Calculated properties

Pd on B's site in h-BN in P63/mmc was studied in r2SCAN+rVV10 (remark: the spin is unsure), where its Pd local moment for q = -1 (PAW sphere) equals 0.85 μB and its Pd local moment for q = -2 (PAW sphere) equals 0.46 μB.